Calculated properties

Within r²SCAN, a (110)-oriented film of CaYIr (thickness ≈ 7 Å, Sr substituted for the outermost Ca) is found to have a computed bandgap of 0.00 eV.

FeCoNi2 (P4/mmm) was studied in r²SCAN, where its length of lattice vector a equals 3.482 Å and its cell parameter along the c axis equals 3.582 Å.

half-Heusler LuPtSb was studied in HSE06, where its computed largest spacing between adjacent energy levels near the Fermi level equals 0.440 eV and its computed HOMO-LUMO gap equals 0.440 eV.

A (110)-oriented surface of Mg3RhCu2 (P4/mmm, #123) (11.1-Å-thick slab) was studied in v2-sregTM, where its work function equals 4.18 eV.